| Crystal | Symmetry | Case | Method | Remark | Result |
|---|---|---|---|---|---|
| disilicon dinitride oxide (Si2ON2) | No. 36 | B incorporated on the O sublattice (BO), at the chemical potential limit most favorable to the defect | r²SCAN with HSE06 band edges | further charges may be stable | defect formation energy E^f for a mid-gap Fermi level 4.91 eV |
| ordered BaSe0.25S0.75 | No. 65 | S vacancy (VS), 4e (0.25, 0.25, 0) | HSE06 | further charges may be stable | charge-state transition level (+2/+1) referenced to the VBM 1.87 eV; charge-state transition level (+2/+1) under the CBM 1.13 eV; charge-state transition level (+1/0) referenced to the VBM 2.98 eV; charge-state transition level (+1/0) under the CBM 0.01 eV |
| Th2Zn17-type Co17Y2 | - | (10-11)-oriented surface, outermost layer half a plane of Co, subsurface YCo2 | r²SCAN | - | γ_surf 2.03 J/m^2 |
| AgPt2Ni | No. 166 | (10-11)-oriented surface, outermost layer half a plane of Ag, subsurface Pt | r²SCAN | - | mean tensile surface stress (τ11 + τ22)/2 2.0 N/m |
| C4H10CoKN2O7 | P2/c | - | HSE06 | - | computed Eg (monolayer) 5.22 eV |
| HfTl2I5Cl | No. 107 | - | r²SCAN+rVV10 | - | ΔEf -1.04 eV/atom |
| double perovskite WCoBa2O6 | - | neutral O vacancy (VO), O-rich | r²SCAN+U | - | E_form 5.91 eV |
| Al4BaS7 | No. 31 | (100)-oriented surface, outermost layer BaS, subsurface AlS2, from the bulk band edges | HSE06 | - | IP 6.04 eV |